Computed values

zincblende AlP (F-43m, no. 216), neutral aluminum self-interstitial (Al(i)), 54-atom host supercell, Al-rich regime
functional: PBE
formation energy: 3.73 eV

orthorhombic TaWSi4(010) surface (Cmmm, no. 65), 8.0 Å thick film
functional: optB86b-vdW
work function: 4.42 eV

tetragonal Si5C(100) surface (I-4m2, no. 119), H-terminated 5.4 Å slab
functional: PBEsol
electron affinity: 3.90 eV

monoclinic Ga3Al2AsSb4 (Cm, no. 8)
functional: PBEsol
formation energy: -0.15 eV per atom

zincblende ZnSe(110) surface (F-43m, no. 216), 8.0 Å thick film
functional: PBEsol
surface energy: 0.40 J/m²
expt.: surface energy 0.6 J/m² ((110) face, fracture energy, fracture experiments)

white tin (Sn)
functional: PBEsol
density of states within about 0.2 eV of the Fermi level: 0.496 states/eV per atom
mean Fermi velocity: 12.61 10⁵ m/s

BaSrBiSb5 (P4/mmm)
functional: MACE-MPA-0 (machine-learned potential)
remark: doubtful: the cell and its end members may not have kept one structure
energy of mixing from BaSrBi6 and BaSrSb6 in the P4/mmm structure: -0.092 meV/atom

hexagonal CdTe(11-20) surface, 11.7 Å thick film
functional: RPBE+D3
electron affinity: 3.80 eV
expt.: CdTe (cubic, F-43m): electron affinity 4.28 eV